scalar-relativistic r2SCAN gives an isolated neutral Si–V atom pair (screened-to-unscreened ratio of the internuclear potential, for the lowest state found) (remark: not checked against measurements) a φ(r = 0.45 Å) of 0.0911, a φ(r = 0.5 Å) of 0.0752, a φ(r = 0.6 Å) of 0.0537 and a φ(r = 0.7 Å) of 0.0402.